First-principles data

When Sr2MgZnBi4 (space group #119) is calculated with r2SCAN+rVV10, the density is 7.53 g cm⁻³.